At the rev-vdW-DF2 level, the reaction Rh(MeCp)(chd)* → Rh(MeCp)* + chd* on Rh(111) precovered with 7.6 CO per nm² (1.57 nm² cell, chd: 1,3-cyclohexadiene) (remark: this method missed its lab check on clean surfaces' barriers; the barrier may be too high, as the path starts above the reactants' lowest state) shows an activation barrier from the adsorbed reactant of 1.25 eV.
At the HSE06 on r²SCAN+rVV10 geometries level, perovskite SrHfO3 with 6 Sn for Hf in 8 formula units (one quasi-random cell, stress-free) (remark: not checked against measurements) shows an energy relative to 0.25 perovskite SrHfO3 + 0.75 perovskite SrSnO3 of -22.7 meV per formula unit.
According to r²SCAN molecular dynamics, one impact of a neutral 25 eV Ar atom on α-quartz SiO2(0001) with 9.7 geminal silanols per nm², after adding 2.8 HF per nm² (incident along the normal, on a line that passes 1.49 Å from H 2.4 Å above the top and 1.65 Å from O 1.6 Å above the top, slab at 0 K, depths below the host's highest atom, negative above it) (remark: one trajectory, not a mean) has a distance from the projectile to its nearest atom (at 1.2 fs) of 2.97 Å, a distance from the projectile to its nearest atom (at 7.1 fs) of 2.43 Å, a distance from the projectile to its nearest atom (at 13 fs) of 1.96 Å, a distance from the projectile to its nearest atom (at 18.9 fs) of 1.76 Å, a distance from the projectile to its nearest atom (at 25 fs) of 1.78 Å and a distance from the projectile to its nearest atom (at 31.5 fs) of 1.88 Å.
According to RPBE on rescaled r²SCAN geometries, a self-supporting film (orientation (0001), thickness 0.39 nm) of Al3Ir (P6_3/mmc) (3 atomic layers, both faces Al-terminated and cut 1.32 Å above the next Al/Ir layer, 300 K, current along [1-100]) (remark: not checked against measurements; very sensitive to the Fermi level; run without spin, though it may be magnetic) has a ballistic conductance per width (Fermi level shifted by -0.2 eV) of 2.23 G₀/nm, a ballistic conductance per width (Fermi level shifted by -0.1 eV) of 2.34 G₀/nm, a ballistic conductance per width (Fermi level shifted by +0.1 eV) of 5.29 G₀/nm and a ballistic conductance per width (Fermi level shifted by +0.2 eV) of 4.47 G₀/nm.
According to r²SCAN ΔSCF on r²SCAN+rVV10 geometries, a surface Ir atom (bonded to 9 Ir, and to Ir of the adsorbate; 1.2 Å below the adsorbate-free surface's top heavy atom; one of 3 alike) beside intact adsorbed (1,3-cyclohexadiene)(methylcyclopentadienyl)iridium on Ir(111) with one fcc-bound O atom per four top-layer Ir atoms (2×2 periodicity) (coverage 0.98 per nm²) (remark: its lab check passed, but had no case like this; partly dissociated, with a bond stretched by over 18%; a bond of the surface opens) has a core-level Ir 4f7/2 binding energy (from the Fermi level, calibrated to one measured line) of 60.51 eV, a core-level Ir 4f7/2 binding-energy shift (relative to the substrate's own line) of -0.30 eV, an initial-state part of the Ir 4f7/2 shift (relative to the substrate's own line) of -0.36 eV and a final-state (screening) part of the Ir 4f7/2 shift (relative to the substrate's own line) of 0.06 eV.
At the r2SCAN level, an O atom (bonded to 1 In and 2 Ga; to 1 In, 1 Ga and 1 Zn without the defect; 1.63 Å from the defect) at an O vacancy (charge +2; the missing O was bonded to 2 Ga and 1 Zn; nearest metals Ga at 1.8 Å, Zn at 1.9 Å, Ga at 2.7 Å, In at 3.1 Å and Zn at 3.1 Å) in amorphous InGaZnO_x (In/Ga/Zn molar ratio 1/3/6) (remark: such values missed their lab check; a learned potential made the glass) shows a quadrupole coupling C_Q of ¹⁷O of 5.40 MHz and a field-gradient asymmetry η of 0.41.
According to vdW-DF2, CH4 adsorbed on the clean ZrN(100) surface (coverage 0.73 per nm², intact) (remark: the same calculation in r2SCAN+rVV10 missed its lab check; the program warned about an electronic state) has an adsorption energy (negative if bound) of -0.18 eV.
At the r²SCAN+rVV10 level, polar orthorhombic (Pca21) Hf0.5Zr0.5O2 with Tm on 12.5% of the cation sites and compensating vacancies on 3.12% of the O sites (stress-free, one quasi-random Hf14Zr14Tm4O62 cell, single domain, axis 1 the long one and 3 along the polarization as counted from fluorite) (remark: not checked against measurements; functionals disagree widely) shows a piezoelectric constant d33 of -1.2 pm/V and a piezoelectric constant d33,f of a clamped film (along c) of -1.63 pm/V.